[HSE06] baddeleyite-type hafnium oxide, Co_Hf, charge +1, spin 1, about C1 symmetry, nucleus: Co with 6 O at 1.83 to 2.06 Å, part of the defect and with the most spin (remark: not checked against measurements; a lower, rearranged state exists; the ground state is unsure): ⁵⁹Co nuclear quadrupole coupling constant = 107 MHz, nuclear quadrupole coupling asymmetry η = 0.73